{"compound": "amorphous In-Ga-Zn oxide (In:Ga:Zn = 2:3:1)", "system": "O atom (bonded to 2 In and 1 Ga; to 2 In and 2 Ga without the defect; 2.42 Å from the defect) at an O vacancy (charge +2; the missing O was bonded to 1 In and 2 Ga; nearest metals In at 2.2 Å, Ga at 2.2 Å, Ga at 2.3 Å, In at 3.4 Å and Zn at 3.4 Å)", "method": "DFT (r2SCAN)", "remark": "not checked against measurements; a learned potential made the glass; without the cell's charged background, about 0.2 eV higher per unit of positive charge; with the core hole its sign may differ", "initial-state ΔBE(O 1s) vs. the O mean in the defect-free film [eV]": -0.35, "O 1s BE shift (initial state only, same atom, defective minus pristine) [eV]": -0.25}
{"compound": "zinc-blende GaAs", "space_group": "F-43m", "system": "Mo on Ga's site, charge -1", "method": "DFT (PBEsol)", "remark": "from a small supercell, whose images affect the defect strongly; sensitive to a small gap between the defect's levels", "on-site IFC of Mo (isotropic) [eV/Å²]": 18.2}
{"compound": "Ta(NH₂)Cl₃* → Ta(NH)Cl₃* + H* on the N-terminated ε-TaN(101̄1) surface", "method": "r2SCAN+rVV10//rev-vdW-DF2", "remark": "this method puts whole depositions too far uphill", "reaction energy with each species adsorbed separately [eV]": -1.12}
{"compound": "silver (Ag)", "space_group": "No. 225", "system": "Cu-In complex formed by replacing two Ag atoms with one Cu and one In, 108-site cell, d_pair = 4.13 Å, site-to-site distance 4.11 Å, 4 host neighbors in common", "method": "RPBE on rescaled r2SCAN geometries", "remark": "the same calculation in r2SCAN missed its lab check on indium's pairs in Cu and Ag", "pair binding energy (positive when binding is favorable) [eV]": -0.006}
{"compound": "InGaZnO₄ in the amorphous state", "system": "O atom (neighbours Ga at 1.90 Å (which has 5 O), In at 2.09 Å (6 O), In at 2.10 Å (5 O); 2.55 Å from the defect) at an O vacancy (charge +2; the missing O was bonded to 2 In and 1 Zn; nearest metals Zn at 2.1 Å, In at 2.2 Å, In at 2.4 Å, Ga at 3.1 Å and Ga at 3.4 Å), broadening width 1 eV, energies corrected to reproduce the experimental peak in ZnO", "method": "LAK with a full core hole on r2SCAN geometries", "remark": "such values missed their lab check; a learned potential made the glass", "oxygen K-edge XAS onset (0.25 Mb cross-section threshold) [eV]": 531.45, "O K-edge XAS centroid (528–548 eV) [eV]": 538.23, "O K-edge XANES peak energy (peak 1 of 3) [eV]": 532.7, "absorption peak position E_peak at the O K edge (peak 2 of 3) [eV]": 537.2, "O K-edge XAS peak energy E_peak (3rd of 3) [eV]": 540.0}
{"compound": "Au₃SrGe", "space_group": "No. 129", "system": "r2SCAN-relaxed structure", "method": "PBEsol + Boltzmann transport with a constant mean free path", "remark": "not checked against measurements", "three-axis average of the transverse orbital MR at a field-mean free path product of 100 T nm [%]": 2.3, "three-axis average of the transverse orbital MR at a field-mean free path product of 1000 T nm [%]": 55, "orbital magnetoresistance with field parallel to current (average of three axes, B times mean free path = 100 T nm) [%]": 1.1, "orbital magnetoresistance with field parallel to current (average of three axes, B times mean free path = 1000 T nm) [%]": 23}
{"compound": "diamond (carbon)", "system": "chromium interstitial defect, zero net charge", "method": "DFT (PBEsol)", "remark": "its small supercell probably lowers the symmetry; from a small supercell, whose images affect the defect strongly; rough, as a distortion around the defect is nearly unstable", "Cr–C stretching force constant for the 8th nearest C among the neighbors of Cr and of its initial site [eV/Å²]": 14.8, "Cr–C stretching force constant for the 9th nearest C among the neighbors of Cr and of its initial site [eV/Å²]": 13.5, "Cr–C stretching force constant for the 10th nearest C among the neighbors of Cr and of its initial site [eV/Å²]": 14.2}
{"compound": "TiN(001)/amorphous Al₂O₃/TiN(001) with an excess of 5.2 O atoms nm⁻²", "system": "O atom (bonded to 3 Al at 1.76 to 2.13 Å; 3.8 Å into the amorphous Al2O3 from the electrode's outer plane) in a stack", "method": "DFT (r2SCAN)", "remark": "one small model of the interface; the stack has a lower, rebuilt form", "net atomic charge of O from Bader analysis of the ground state [e]": -1.70, "core-hole-induced increase in on-site electron occupation for bands within about 1 eV of EF": 0.00}
{"compound": "HN(CH₃)₂(ads) on Ru(101̄1)", "method": "RPBE//rev-vdW-DF2", "remark": "the same calculation in rev-vdW-DF2 missed its lab check on binding energies", "harmonic Gibbs free energy of adsorption at 10 Pa and 200 °C [eV]": 0.68, "harmonic Gibbs free energy of adsorption at 10 Pa and 300 °C [eV]": 0.93, "harmonic Gibbs free energy of adsorption at 10 Pa and 400 °C [eV]": 1.17}
{"compound": "Mo", "space_group": "Im-3m", "system": "Ag on Mo's site at the top of the slip by 1/2[11-1] on (112)", "method": "RPBE on r2SCAN geometries", "remark": "not checked against measurements", "ΔE_seg (site adjacent to the fault plane, nearest position, negative = segregation favored) [eV]": -0.898}
{"compound": "NH₂/H-terminated Si(100)-(2×1) (one of each per dimer, all NH₂ on the same side of the dimer row)", "system": "band of the bend of SiH bonded to three Si (6 modes per cell) at the reacting site before the step N-H* + HfCl4 → N-HfCl3* + HCl, 1.2 nm² supercell", "method": "DFT (PBEsol)", "remark": "not checked against measurements", "IR band intensity per simulation cell (electric field along the surface normal) [km/mol]": 0.8}
{"compound": "the gas-phase reaction Zr(CH3O)(MeCp)2(CH3) → Zr(CH3O)(MeCp)2 + CH3", "method": "r2SCAN-D4//PBE0-D3(BJ)", "remark": "not checked against measurements", "298 K enthalpy of reaction [kJ/mol]": 228.3}
{"compound": "thermal ALD of Ir on Ir(111) from Ir(EtCp)(CO)2, then O2", "system": "doses: 10 Pa for 2 s then 100 Pa for 10 s, with 5 s purges", "method": "a mean-field microkinetic model on optB88-vdW//rev-vdW-DF2 (worse than guessing on published processes)", "remark": "this model missed its lab check; the precursor already loosens a ligand as it lands; the model has no sink for the precursor's carbon, so any that stays limits growth; no growth of Ir, with solid C favoured; that may be false, as this functional puts deposition too far uphill", "net per-cycle Ir growth at 100 °C [atoms/nm²]": 0.092}
{"compound": "atomic hydrogen incorporated interstitially just below the Si-terminated (111) facet of C54 TiSi₂", "system": "axes a < b < c, the most weakly bound atom of an adsorbed layer of 10.3 H atoms/nm² (7 per cell), with the others left on the surface, most stable site up to 2.15 Å deep", "method": "rev-vdW-DF2", "remark": "the clean surface is partly reconstructed; the layer reconstructs the surface, and other reconstructions may be lower", "height of the hydrogen atom over the uppermost atoms of the pristine surface [Å]": -3.33, "closest hydrogen–silicon contact distance [Å]": 1.79, "closest hydrogen–titanium contact distance [Å]": 1.81, "d(H–H) to the nearest other atom of the adlayer [Å]": 4.03, "partial charge on H from Bader analysis [e]": -0.61}
{"compound": "amorphous indium gallium zinc oxide with an atomic ratio of In:Ga:Zn = 10:1:1", "system": "In atom (bonded to 6 O at 2.15 to 2.27 Å), non-defective cell, melt-quench realization 1", "method": "DFT (r2SCAN)", "remark": "such values missed their lab check, which had only other elements; a learned potential made the glass", "¹¹⁵In NQCC (C_Q) [MHz]": 99, "electric field gradient asymmetry parameter": 0.39}
{"compound": "amorphous indium gallium zinc oxide with an atomic ratio of In:Ga:Zn = 2:1:1", "system": "O atom (bonded to 2 In and 2 Zn at 1.95 to 2.11 Å), non-defective cell, melt-quench realization 1", "method": "DFT (r2SCAN)", "remark": "such values missed their lab check; a learned potential made the glass", "¹⁷O QCC (C_Q) [MHz]": 2.24, "electric field gradient asymmetry parameter": 0.65}
{"compound": "H_i in a-In-Zn-O (In:Zn = 1:1)", "system": "model 1 (162 atoms/cell)", "method": "DD-PBE0", "remark": "a learned potential made the glass; the activation energy is too high, to judge by measurements", "long-range Em from the lowest-energy site in the +1 charge state [eV]": 1.20}
{"compound": "Nb(O)H⁻ formation by electron attachment to gas-phase Nb(O)H₂ with loss of a neutral hydrogen atom", "method": "ωB97M-V//ωB97X-D3(BJ)", "remark": "not checked against measurements; a ground state's spin is unsure", "thermodynamic threshold energy at 0 K [eV]": 1.84}
{"compound": "the gas-phase reaction GeF4 + H2S → GeF3(SH) + HF", "method": "transition-state theory on ωB97M-V//PBE0-D3(BJ)", "remark": "not checked against measurements; the barrier from the reactants' complex may be much higher", "log10 of the pseudo-first-order rate coefficient (s⁻¹) at 200 °C under 100 Pa of the co-reactant": -6.5, "log10 of the pseudo-first-order rate coefficient (s⁻¹) at 300 °C under 100 Pa of the co-reactant": -4.8, "log10 of the pseudo-first-order rate coefficient (s⁻¹) at 400 °C under 100 Pa of the co-reactant": -3.6}
{"compound": "bare wurtzite ZnO(10-10)", "system": "reaction ZnCl2(PEt3)* + PEt3(g) → ZnCl2(PEt3)2* at a top Zn atom (originally bonded to 3 O), 1.34 nm² cell", "method": "ωB97M-V//r2SCAN+rVV10", "remark": "not checked against measurements; a state may be metastable", "energy of reaction for ligand uptake [eV]": -1.35}
{"compound": "Ga₂O₃ in the amorphous state", "system": "Ga atom (neighbours O at 1.76, 1.83, 1.86 and 1.90 Å; nearest metal Ga at 2.71 Å; 3.0 Å from the defect) at an O vacancy (charge +2; the missing O was bonded to 3 Ga; nearest metals Ga at 2.1 Å, Ga at 2.4 Å, Ga at 3.0 Å, Ga at 3.2 Å and Ga at 3.5 Å)", "method": "HSE06 on r2SCAN geometries", "remark": "such values missed their lab check; a learned potential made the glass; the structure isn't a minimum in HSE06; includes a lasting rearrangement of the glass", "⁷¹Ga quadrupole coupling constant (C_Q) [MHz]": -26.1, "electric field gradient asymmetry parameter": 0.29}
{"compound": "CH₂NH(ads) → CH₂N(ads) + H(ads) on CoSi(100) with mixed Co/Si termination", "method": "harmonic transition-state theory on r2SCAN+rVV10//rev-vdW-DF2", "remark": "the same calculation in rev-vdW-DF2 missed its lab check on barriers; the slab's lower magnetic state isn't used", "200 °C forward rate constant, log10(k/s⁻¹)": -0.6, "300 °C forward rate constant, log10(k/s⁻¹)": 1.8, "400 °C forward rate constant, log10(k/s⁻¹)": 3.6, "lg(k_rev/s⁻¹) at 300 °C, site-normalised, unit coverages": 6.0, "common logarithm of the reaction probability per molecule striking the surface from the gas at 300 °C": 0.0}
{"compound": "amorphous In-Ga oxide (In:Ga = 1:1)", "system": "O atom (of those within 4 Å) whose 1s level changes most at an O vacancy (charge 0)", "method": "HSE06 ΔSCF on r2SCAN geometries", "remark": "not checked against measurements; a learned potential made the glass; some sites may ionize in a larger cell; some sites aren't minima in HSE06; some sites include a lasting rearrangement of the glass", "mean O 1s binding energy of 16 sites minus that of all O atoms in the defect-free film [eV]": -0.17, "lowest of 16 site-resolved oxygen 1s binding-energy shifts, with the oxygen mean in the defect-free film taken as zero [eV]": -0.94, "O 1s BE shift vs. the defect-free film's O mean (highest of 16 sites) [eV]": 1.23, "O 1s XPS BE shift variability between sites (1 SD, n = 16) [eV]": 0.50}
{"compound": "zinc blende AlN with Sc on 50% of the cation sites", "system": "stress-free, one quasi-random Al24Sc24N48 cell", "method": "HSE06 on r2SCAN+rVV10 geometries", "remark": "not checked against measurements", "ΔE vs. wurtzite (B4) [meV per formula unit]": 34.2}